Calculated properties

With r2SCAN meta-GGA, we obtain for an O atom (bonded to 2 Ga and 1 Zn; 3.07 Å from the defect) at interstitial H (charge +1; as a hydroxyl; nearest metals Ga at 2.4 Å, Ga at 2.6 Å, Zn at 2.6 Å, Ga at 2.6 Å and Zn at 3.2 Å) in amorphous oxide of Ga and Zn in the atomic ratio 2:1 (remark: not checked against measurements; a learned potential made the glass; without the cell's charged background, about 0.2 eV higher per unit of positive charge; with the core hole its sign may differ) an initial-state ΔBE(O 1s) vs. the O mean in the defect-free film of -0.15 eV and an O 1s binding energy shift without final-state effects, relative to the same atom in the absence of the defect of 0.06 eV.

Calculations on the aqueous-phase reaction H2O2 + Si(OH)3(Si(SiH3)3) -> H2O + Si(OH)3(OSi(SiH3)3) (undissociated species, c = 1 mol/L, pure H2O as implicit solvent only) with LC-ωPBE-D3(BJ)/SMD//B3LYP-D4 (remark: checked against only a few measurements) yield a reaction free energy at 25 °C of -496.0 kJ/mol.

With r2SCAN meta-GGA, we obtain for an O atom (bonded to 3 In and 1 Ga; 3.87 Å from the defect) at an O vacancy (charge +2; the missing O was bonded to 2 In and 1 Ga; nearest metals Ga at 2.0 Å, In at 2.0 Å, In at 2.5 Å, In at 3.4 Å and In at 3.4 Å) in amorphous oxide of In and Ga in the atomic ratio 2:1 (remark: such values missed their lab check; a learned potential made the glass) a ¹⁷O quadrupolar coupling constant C_Q of -3.18 MHz and a quadrupolar asymmetry parameter ηQ of 0.89.

With LAK on r2SCAN geometries, we obtain for an O atom (bonded to 1 In and 3 Ga at 1.87 to 2.41 Å) in a-InGaZnO (In:Ga:Zn = 1:2:1) (pristine, quenched model 8) (remark: such values missed their lab check; a learned potential made the glass) a ¹⁷O quadrupolar coupling constant C_Q of 3.42 MHz.

Calculations on the Mo interstitial in alpha-Al2O3 (charge +2, spin 1, about S6 symmetry, nucleus: Mo with 6 O at 2.07 Å and 2 Al at 2.30 Å, part of the defect and with the most spin) with HSE06 hybrid DFT (remark: not checked against measurements) yield a molybdenum-95 NQCC of 0.84 MHz and an electric field gradient asymmetry parameter of 0.00.

Calculations on La on Zn's site in Zn4SeS3 (P-43m) (an ordered alloy) with DD-RSH-CAM (remark: a charge may not be stable; a further charge may be stable; this method missed its lab check) yield a lowest thermodynamically stable charge state of -1 e.

Calculations on a B-for-Si substitution next to antisite C on the Si sublattice in 3C-SiC (F-43m, cubic) (3C polytype, charge +1, Cs symmetry, local vibrational mode: the highest of 6, mainly a stretch of C-C) with HSE06 at r2SCAN's lattice (remark: the structure may be metastable in r2SCAN) yield a harmonic vibrational frequency of 1141 cm^-1.

With harmonic transition-state theory on RPBE//rev-vdW-DF2, we obtain for CH3CH2OH* dissociation to CH2CH2OH* + H* on F/Rh(111) with 9.9 F atoms/nm² (slab cell with a surface area of 1.01 nm²) a log10 kf(200 °C) in s⁻¹ of -2.1, a log10 kf(300 °C) in s⁻¹ of 0.3, a log10 kf(400 °C) in s⁻¹ of 2.0 and a log10 of the reverse rate coefficient in s⁻¹ per surface site at 300 °C, for unit coverages of the reacting species of 10.3.

With PBEsol on r2SCAN geometries, we obtain for vacancy-mediated migration of Fe in NbN (P-6m2, hexagonal) (on the N sublattice, in a pair with one N vacancy) (remark: the same calculation in r2SCAN missed its lab check) an activation energy of diffusion at a fixed vacancy concentration of 1.19 eV.

With LAK on r2SCAN geometries, we obtain for an O atom (bonded to 1 In, 1 Ga and 1 Zn; 3.00 Å from the defect) at an O vacancy (charge 0; the missing O was bonded to 3 In; nearest metals In at 1.5 Å, In at 2.2 Å, In at 2.6 Å, In at 3.5 Å and Zn at 3.5 Å) in a-InGaZnO (In:Ga:Zn = 5:1:6) (remark: such values missed their lab check; a learned potential made the glass; includes a lasting rearrangement of the glass) a ¹⁷O quadrupolar coupling constant C_Q of 3.43 MHz.

With rev-vdW-DF2, we obtain for the band of the Si-H stretch of SiH bonded to three Si (4 modes per cell) at the reacting site before the step Si-H* + Mo(NtBu)2(NMe2)2 → Si-Mo(NtBu)2(NMe2)* + HNMe2 on 2×1-reconstructed (100) face of silicon with one hydrogen atom chemisorbed on every dimer atom (1.2 nm² per periodic cell) a mean bond length ⟨r⟩ of the stretching bonds of 1.505 Å.

Calculations on the polar o-phase of ZrO2 (Pca2₁) ((101) film at -2% in-plane biaxial strain, single-domain switching, polar and nonpolar (spacer) layers trading places) with GGA-PBEsol (remark: the same calculation in r2SCAN+rVV10 missed its lab check; real films switch at far lower fields) yield an intrinsic coercive field from the maximum slope of the switching path, forward of 8.5 MV/cm and an ideal coercive field from the steepest point of the switching energy profile, backward of 8.5 MV/cm.

With r2SCAN meta-GGA, we obtain for a freestanding (10-10) thin film (t = 2.84 nm) of Al3Ni2 (P-3m1, trigonal) (25-layer slab, Al-terminated on both sides) a density of states at the Fermi level of 0.251 states/(eV atom).

With HSE06 hybrid DFT, we obtain for a regular Ge-Ge bond with added H and F near the interface of GeO2 on Ge(001) (1.1 Å into the Ge from interface 1) (remark: one site in one model; not checked against measurements) an Eb (>0 bound, free-atom H and F reference), q = 0 conserved of 5.77 eV, a binding energy (positive if bound) relative to a free H atom and a free F atom (Fermi level at the VBM of Ge) of 5.77 eV, a binding energy (positive if bound) relative to a free H atom and a free F atom (Fermi level at mid-gap of Ge) of 5.77 eV and a binding energy (positive if bound) relative to a free H atom and a free F atom (Fermi level at the CBM of Ge) of 5.77 eV.

With HSE06 on r2SCAN geometries, we obtain for a Ga atom (bonded to 4 O; 3.88 Å from the defect) at interstitial H (charge +1; as a hydroxyl; nearest metals Ga at 2.2 Å, Zn at 2.4 Å, Zn at 2.4 Å, Zn at 2.5 Å and In at 2.7 Å) in amorphous InGaZnO4 generated with a cooling rate of 3 K/ps (remark: such values missed their lab check; a learned potential made the glass) a C_Q (e²qQ/h) of ⁷¹Ga of 12.1 MHz.

Calculations on an O atom (bonded to 2 In, 1 Ga and 1 Zn; 3.29 Å from the defect) at interstitial H (charge -1; as a hydroxyl; nearest metals In at 2.5 Å, In at 2.7 Å, In at 2.8 Å, Ga at 2.8 Å and Ga at 2.9 Å) in a-InGaZnO (In:Ga:Zn = 10:1:1) with LAK on r2SCAN geometries (remark: such values missed their lab check; a learned potential made the glass; it may ionize in a larger cell; metals trap two of the electrons, and in HSE06 such forms are almost never as stable as charge +1) yield a ¹⁷O quadrupolar coupling constant C_Q of -3.16 MHz.

With HSE06 hybrid DFT, we obtain for Na on Ca's site next to Na on Ca's site in CaF2 (Fm-3m) (in its lowest form at each charge) (remark: the spin is unsure; not checked against measurements) a relaxation volume of the defect with charge 0 of 6.0 Å^3.

With GGA-PBEsol, we obtain for the band of the antisymmetric deformation of CH3 bonded to Si (mixed with the antisymmetric deformation of CH3 bonded to N; umbrella of CH3 bonded to N; 7 modes per cell) at the reacting site after the step SiMe3(NMe2) → SiMe3* + NMe2* on clean GaAs(110) slab (1.4 nm² per periodic cell) (remark: the product may have lower forms) an intensity-weighted harmonic frequency ΣI_iω_i/ΣI_i of 1366 cm^-1.

With r2SCAN meta-GGA, we obtain for N on O's site next to interstitial H in bixbyite In2O3 (Ia-3) (net spin 1 μB at charge +1 and 0 μB at charge 0, in a metastable form at charge +1) (remark: one charge is never the lowest (negative U); the host also self-traps holes; from an extrapolated curve; such barriers missed their lab check, and real ones can be far lower) a height of the crossing point above the initial-state minimum in the configuration coordinate diagram, hole capture at q = 0 of 0.03 eV and a Marcus hole-capture barrier, q = 0 of 0.05 eV.

Calculations on crystalline Fe(C11H16N)2 (P21212 molecular crystal, primitive cell of 2 formula units) with r2SCAN+rVV10//rev-vdW-DF2 (remark: the same calculation in rev-vdW-DF2 missed its lab check on differences between like compounds) yield a sublimation energy at 0 K without ZPE of 140.7 kJ/mol and a subl. enthalpy (298 K) of 137.2 kJ/mol.

With RPBE ΔSCF on r2SCAN+rVV10 geometries, we obtain for a Cl atom (bonded to 3 Mo of the surface) of the adsorbed product of the step MoO2Cl2 → MoO2Cl* + Cl* on Mo(110), with half a layer of O in threefold hollows (2×1) (coverage 0.89 per nm²) (remark: not checked against measurements; the product may have lower forms) a Cl 2p3/2 BE shift (after adding the work function of the surface without adsorbates, reference: Cl attached to Mo in MoO2Cl2 vapor) of -2.62 eV.

With r2SCAN meta-GGA, we obtain for diamond (Fd-3m) with Sb on 3.12% of the C sites (5.5×10²¹ cm⁻³) (periodic array of neutral dopants, at the undoped r2SCAN lattice, no spin-orbit coupling) (remark: not checked against measurements) an electron Fermi energy (EF − Ec) with the donors replaced by host atoms and their electrons compensated by jellium of 0.643 eV.

Calculations on the reaction AlMe3 → AlMe2* + Me* (dissociative adsorption) on adsorbate-free α-quartz SiO2(0001) slab capped by siloxane linkages (A_cell = 1.44 nm²) with HSE06-D3(BJ)//r2SCAN+rVV10 with a ωB97M-V cluster correction (remark: not checked against measurements) yield an energy of adsorption of the unreacted species (exothermic taken as negative) of -0.65 eV.

Calculations on a Zn atom (bonded to 4 O; 3.56 Å from the defect) at an O vacancy (charge +2; the missing O was bonded to 1 In and 2 Zn; nearest metals Zn at 2.0 Å, Zn at 2.1 Å, In at 2.2 Å, Zn at 3.4 Å and Zn at 3.6 Å) in amorphous oxide of In and Zn in the atomic ratio 1:1 with HSE06 on r2SCAN geometries (remark: such values missed their lab check; a learned potential made the glass) yield a ⁶⁷Zn quadrupolar coupling constant C_Q of -28.1 MHz.